r2SCAN+rVV10 run on germanium (100) surface in the 2×1 reconstruction with one fluorine atom at each end of every dimer, etch step (*Ge)2(*GeF)GeF + Br2(g) → (*Ge)2GeBrF + *GeBrF (Br2 breaking the Ge-Ge dimer bond), simulation box with 1.28 nm² in-plane area (remark: not checked against measurements) finished: E_ads of the reactant (negative if bound) = -0.31 eV, ΔE (separated reactants → product) = -2.93 eV
HSE06 (partly with r2SCAN force constants) + T-matrix and Boltzmann transport run on indium mononitride (InN), yttrium substituting for indium, neutral defects at 1e20 cm⁻³ (remark: the same calculation in r2SCAN missed its lab check) finished: mean phonon-defect scattering rate at 0.5 THz (force-constant perturbation only) = 0.015 ns⁻¹, mean phonon-defect scattering rate at 1 THz (force-constant perturbation only) = 0.22 ns⁻¹, mean phonon-defect scattering rate at 1.5 THz (force-constant perturbation only) = 1.1 ns⁻¹, mean phonon-defect scattering rate at 2 THz (force-constant perturbation only) = 3.8 ns⁻¹, mean phonon-defect scattering rate at 3 THz (force-constant perturbation only) = 12 ns⁻¹, mean phonon-defect scattering rate at 4 THz (force-constant perturbation only) = 4.2 ns⁻¹
transition-state theory on r2SCAN+rVV10 run on lone Pt ad-atom on Cu(110) (remark: this method missed its lab check on barriers) finished: adatom hop rate per path along the easy diffusion direction at 25 °C = 4900 s⁻¹, adatom hop rate per path along the easy diffusion direction at 100 °C = 260000 s⁻¹, adatom hop rate per path along the easy diffusion direction at 250 °C = 2.4e+07 s⁻¹, adatom hop rate per path along the easy diffusion direction at 400 °C = 2.9e+08 s⁻¹
transition-state theory on r2SCAN+rVV10 run on α-cristobalite SiO2(101) with 4.9 single Si-OH groups per nm², reaction O-V(C5H5)* + H2O → O-V(OH)* + CpH (co-reactant's ligand exchange; following O-H* + VCp2 → O-V(C5H5)* + CpH; the grafted V is bonded to one O and one OH of the surface), slab model with a 1.63 nm² lateral cell (remark: this method missed its lab check on barriers; a lower path may exist; the products lie above the transition state) finished: log10 of the surface reaction rate constant in s⁻¹, starting from the adsorbed state, at 400 °C = 4.5
rev-vdW-DF2//r2SCAN+rVV10 run on CoCl2(10-14), reaction Co* + 2 Cl* + 2 HNMe2(g) → Co vacancy + Co(NMe2)2(g) + 2 HCl(g) at a top Co atom (originally bonded to 5 Cl), 1.49 nm² cell (remark: r2SCAN+rVV10 missed its lab check on which materials etch; its electronic state is in doubt) finished: ΔE_rxn per atom removed (overall reaction) = 3.78 eV
LC-ωPBE-D3(BJ)/SMD//B3LYP-D4 run on the aqueous cleavage of the Si-Ge bond of Si(GeH3)(OH)2-GeH3 (a cluster model of SiGe) by HF, 4 further explicit waters, etchant at 1 mol/L, associative path (remark: this method missed its lab check; in ωB97M-V/SMD it lies below a neighboring minimum, so is no barrier from that side) finished: Gibbs energy ΔG of transition state 3 (hydrogen transfer step) with respect to infinitely separated reactants at 25 °C = 51.6 kJ/mol
r2SCAN+rVV10//rev-vdW-DF2 run on the reaction RuCp2(g) + CH3CH(CH3)OH(g) → Ru(s) + 2 CpH(g) + CH3C(CH2)OH(g) (remark: this method missed its lab check, putting depositions too far uphill) finished: reaction free energy at 400 °C with each gas at 1 bar = 0.10 eV
r²SCAN run on aluminium nitride (AlN) (P6_3mc), ordered alloy with carbon at a site fraction x = 1/8 on the aluminum sublattice, Al7CN8 on the wurtzite lattice, uncharged Cm cell, tensile loading in the [0001] direction, other stresses held at zero (remark: the cell distorts with no load, and only one orientation of that was followed) finished: interatomic distance of the most elongated Al-N neighbor pair at 0% strain in tension = 1.952 Å, interatomic distance of the most elongated Al-N neighbor pair at 1% strain in tension = 1.966 Å, interatomic distance of the most elongated Al-N neighbor pair at 2.5% strain in tension = 1.992 Å, interatomic distance of the most elongated Al-N neighbor pair at 5% strain in tension = 2.044 Å, interatomic distance of the most elongated Al-N neighbor pair at 7.5% strain in tension = 2.114 Å, interatomic distance of the most elongated Al-N neighbor pair at 10% strain in tension = 2.211 Å
optB88-vdW//rev-vdW-DF2 run on (MeCp)ad + Oad → cyclo[C(CH2)CHCHCHCH]ad + OHad on Ir(100) (remark: the same calculation in rev-vdW-DF2 missed its lab check; the barrier may be too low, as DFT didn't follow the whole path) finished: ΔE‡ from the separately adsorbed reactants = 0.68 eV
HSE06 run on disilicon dinitride oxide (Si2N2O) (Cmc2_1), interstitial cobalt (Co_i) diffusion, path: the lowest for long-range travel along one line, charge 0 (remark: a rival form or path lies close; the supercell may bias an open shell's anisotropy; not checked against measurements) finished: strain derivative of the migration barrier for biaxial strain in the (001) plane (tensile positive) = -13 meV/%, strain coefficient of the migration energy under uniaxial tension along [100] = -23 meV/%
HSE06 run on monoclinic gallia, magnesium substituting for gallium complexed with a gallium monovacancy, at Ga sites with 4 O neighbors (average 1.84 Å) and 4 O neighbors (average 1.84 Å), spin moment 2 μB in the +2 charge state and 1 μB in the +1 charge state (remark: the same atoms are lower as another defect; the host also self-traps holes; from an extrapolated curve; such barriers missed their lab check, and real ones can be far lower) finished: classical h⁺ capture barrier (CCD curve crossing, q_initial = +1) = 0.08 eV, Marcus activation energy for hole capture by the defect in charge state +1 = 0.09 eV
r2SCAN+rVV10 run on hydroxylated HfO2(-111) of the monoclinic phase, with 2.3 terminal and 2.3 bridging OH groups per nm², reaction O-H* + PCl3 → O-PCl2* + HCl (first ligand exchange), simulation box cross-sectional area: 1.31 nm2 finished: change in zero-point energy upon adsorption, before any reaction = 0.02 eV, ZPE correction to the reaction energy from separated reactants to separated products = -0.10 eV
r2SCAN on r2SCAN+rVV10 geometries run on bare W(110), S atom (bonded to 2 H, and to 2 W of the surface) of intact adsorbed H2S, coverage 0.88 per nm² (remark: at best metastable, as a reacted form is lower) finished: Bader atomic charge q(S) in the electronic ground state = -0.22 e, final-state partial charge on S from Bader analysis, including the charge of the core hole = -0.43 e, number of electrons gained by the adsorbate on core-hole formation from Bader analysis, which overestimates the charge transfer = 0.80
HISS run on zinc-blende Si0.5Ge0.5, phosphorus substituting for germanium complexed with a silicon monovacancy, ordered compound, not a random alloy, M_tot(q = +1) = 0 μB, M_tot(q = 0) = 1 μB (remark: the carrier changes its orbital on the way; from an extrapolated curve; such barriers missed their lab check, and real ones can be far lower) finished: classical h⁺ capture barrier (CCD curve crossing, q_initial = 0) = 0.01 eV
r²SCAN run on a-In–Ga–Zn–O with cation ratio In:Ga:Zn = 1:2:1, O atom (bonded to 3 In and 1 Ga; to 3 In without the defect; 2.99 Å from the defect) at interstitial H (charge -1; as H on metal; nearest metals Zn at 1.6 Å, Ga at 1.8 Å, Ga at 2.6 Å, Ga at 3.2 Å and In at 3.2 Å) (remark: not checked against measurements; a learned potential made the glass; usually not the lowest form at this charge; includes a lasting rearrangement of the glass; without the cell's charged background, about 0.2 eV higher per unit of positive charge; with the core hole its sign may differ) finished: O 1s binding energy shift in the initial-state approximation, relative to the O mean in the pristine film = 0.11 eV, O 1s binding energy shift in the initial-state approximation, relative to the same atom without the defect = 0.59 eV
PBEsol on HSE06 geometries run on c-indium sesquioxide, magnesium substituting for indium complexed with zinc substituting for indium, charge -1, spin 1/2, on the In site with 6 O at a mean 2.18 Å and the In site with 6 O at a mean 2.19 Å, about C1 symmetry, nucleus: In with 6 O at 2.14 to 2.26 Å, 2.26 Å from the atom with the most spin (remark: this charge is never the stable one) finished: indium-115 quadrupole coupling constant eQV_zz/h = 139 MHz, Voronoi atomic spin population ρ = -0.005 electrons
RPBE on r2SCAN+rVV10 geometries run on one V atom on free-standing monolayer 1T-PtSe2 with one Pt vacancy (remark: not checked against measurements; the top is a crossing of two electronic states; a trap on the path costs more to leave; from below, a trap on the path costs more to leave; assumes that the spin changes freely; leaving the opening costs more) finished: E_a for penetration of the sheet from above, from the landing site = 0.09 eV, through-layer migration barrier for an atom landing on the lower face, relative to its landing site = 1.33 eV
r2SCAN+rVV10 run on NH2/H-terminated GaN(10-10), with one NH2 per surface Ga and one H per surface N, reaction NH2* + H2S → SH* + NH3 (surface group's replacement), slab model with a 0.99 nm² lateral cell (remark: not checked against measurements; a higher saddle may lie on the way; the saddle covers only a later part of the step; the saddle covers only part of the step) finished: reverse reaction barrier relative to the adsorbed product state = 1.27 eV
LAK on r2SCAN geometries run on amorphous phase of InGaZnO4 (3 K/ps quench), O atom (bonded to 1 In, 1 Ga and 1 Zn; 2.60 Å from the defect) at an O vacancy holding two H (charge 0; as two H on metals; the missing O was bonded to 2 In and 2 Zn; nearest metals In at 2.0 Å, Zn at 2.0 Å, Zn at 2.2 Å, In at 2.7 Å and Ga at 3.3 Å) (remark: such values missed their lab check; a learned potential made the glass) finished: oxygen-17 quadrupolar coupling C_Q = 4.38 MHz
ωB97M-V/SMD//B3LYP-D4 run on second intermediate in the aqueous cleavage of the Ti-O bond of Ti(OH)3-OSi(OH)3 (a cluster model of a silicate of Ti) by F⁻, 3 further explicit waters, etchant at 1 mol/L, a path on which the metal first binds the new group; at this point: with the bond whole and a new group other than water on the metal finished: Wiberg bond order (WBO) of the titanium–oxygen bond to the leaving group = 0.11, new-bond Ti–F Wiberg index = 0.48
RPBE//rev-vdW-DF2 run on the reaction Al(CH3)3* → Al(CH3)2* + CH3* on Al/Co-terminated CoAl(110) precovered with 6.6 CO per nm², 0.91 nm² cell (remark: the layer rearranges into a higher form than its reference, and a lower one may exist; no saddle, as the path falls straight to the products; DFT didn't follow the whole path) finished: proposed-path E_max relative to infinitely separated product adsorbates = 1.33 eV, maximum energy along the proposed reaction path, relative to the gas-phase reactant = 1.17 eV
r2SCAN+rVV10 run on rearranged form of bare monoclinic ZrO2(001), after replacing 11.2 O per nm² by S, periodic surface cell, 1.07 nm² in area (remark: a rebuilt layer, which a real surface needn't reach; from a provisional projection) finished: bond-averaged S-Zr ICOHP for added S atoms with Zr coordination number 3 = -3.60 eV, ICOBI bond index of the S–Zr bonds, averaged over added S with Zr coordination number 3 = 0.68
r²SCAN run on amorphous In-Ga-Zn oxide (In:Ga:Zn = 1:3:6), O atom (bonded to 1 Ga and 3 Zn; 2.86 Å from the defect) at an O vacancy holding one H (charge -1; as H on metal; the missing O was bonded to 1 Ga and 2 Zn; nearest metals Ga at 1.8 Å, Zn at 1.9 Å, Zn at 2.5 Å, Ga at 2.9 Å and Zn at 3.4 Å) (remark: such values missed their lab check; a learned potential made the glass; it may ionize in a larger cell; metals trap two of the electrons, and in HSE06 such forms are almost never as stable as charge +1) finished: oxygen-17 quadrupolar coupling C_Q = -1.97 MHz, EFG asymmetry parameter η = 0.79
HSE06 run on alpha-Al2O3 (R-3c), C on O's site next to Mg on Al's site, charge -1, spin 1, about C1 symmetry, nucleus: O with 4 Al at 1.85 to 2.00 Å, 2.66 Å from the atom with the most spin finished: p-projected spin magnetization within the atom's PAW sphere = 0.032 electrons
r2SCAN+rVV10 with HSE06 band edges run on rock-salt lead monoselenide, arsenic interstitial (remark: a lower state may be missing; spin-orbit coupling matters here, and is left out; a charge may not be stable; this method missed its lab check) finished: transition level ε(3+/+) measured from the VBM = 0.14 eV, transition level ε(3+/+) measured down from the CBM = 0.58 eV
PBEsol run on (001) face of silicon (2×1 structure, rest of the surface covered with H), band of the Si-Cl stretch of Cl bonded to Si (one mode per cell) at the reacting site before the step Cl* + H* → HCl(g) (with both atoms from the first of two neighbouring top atoms that aren't dimerised (SiH-Cl and GeH-H); each site atom also has an outer H), computational cell 2.4 nm² in area finished: mean length of the bonds involved in the stretch = 2.079 Å
r2SCAN ΔSCF on r2SCAN+rVV10 geometries run on clean InP(110), F atom (in F5W; bonded to W; F-W 1.88 Å) of the adsorbed product of the step WF6 → WF5* + F*, adsorbate coverage of 0.68 per nm² (remark: not checked against measurements; the product may have lower forms; less sure, as electrons probably drifted into a level that the hole pulls down) finished: chemical shift ΔE_b of the fluorine 1s binding energy relative to fluorine bonded to tungsten in WF6 vapour = -4.15 eV, final-state contribution to the F 1s core-level shift relative to F bonded to W in gas-phase WF6 = -2.55 eV
TASK run on N on Si's site near the interface of pseudomorphic Si0.75Ge0.25 on Si(001), d = 0.3 Å into Si from interface 1, 4 bonded Si neighbours (remark: one site in one model; the same calculation in HSE06 missed its lab check) finished: 0/-1 CTL relative to the Si0.75Ge0.25 VBM = 0.52 eV
LAK ΔSCF on r2SCAN geometries run on a-In–Ga–Zn–O with cation ratio In:Ga:Zn = 3:1:1, O atom (neighbours In at 2.04 Å (which has 6 O), In at 2.10 Å (5 O), In at 2.10 Å (6 O); 2.81 Å from the defect) at an O vacancy holding one H (charge +1; as H on metal; the missing O was bonded to 2 In, 1 Ga and 1 Zn; nearest metals Ga at 1.7 Å, In at 2.2 Å, In at 2.3 Å, Zn at 2.7 Å and Ga at 3.2 Å) (remark: not checked against measurements; a learned potential made the glass; includes a lasting rearrangement of the glass; without the cell's charged background, about 0.2 eV higher per unit of positive charge) finished: O 1s core-level shift (CLS) from the mean O binding energy in the pristine film = -0.67 eV
rev-vdW-DF2 run on reaction Al(Me-amd)(C2H5)* → Al(C2H5)* + Me-amd* on Al/Cu-terminated θ-CuAl2(101), Me-amd: N,N'-dimethylacetamidinate (remark: this method puts whole depositions too far uphill) finished: Δ_rE for separately adsorbed species = 0.26 eV
r2SCAN+rVV10//rev-vdW-DF2 run on reaction ZrCp2Cl2* → ZrCp2Cl* + Cl* on Si-terminated ZrSi2(021) (axes c < a < b) (remark: the same calculation in rev-vdW-DF2 missed its lab check; DFT didn't follow the whole path) finished: forward barrier E_a,fwd, referenced to the adsorbed reactant = 0.34 eV, transition-state energy referenced to the vapor-phase reactant = -0.76 eV
rev-vdW-DF2 run on adatom of oxygen on the TiSi(210) surface terminated by a mixed silicon–titanium layer, axes b < c < a, 1.0 O atoms/nm², most stable site finished: wavenumber ν̃ of the lowest of three localised oxygen vibrations in a static lattice = 310 cm^-1, second lowest of the three O normal-mode frequencies in a rigid host = 398 cm^-1, highest of the three vibrational frequencies of O (host atoms fixed) = 535 cm^-1